Calculated properties

[DFT (PBEsol)] rhombohedral Al4C3 [#166], under 8 GPa pressure: K_0 = 196 GPa; vs measured: Al4C3 (R-3m) at ambient pressure: bulk modulus 233 GPa
[SevenNet-l3i5 (machine-learned potential)] La2Se2S [#164] (remark: doubtful: it relaxed to a cell whose proportions differ from the given one's by over 8%): K_0 = 59 GPa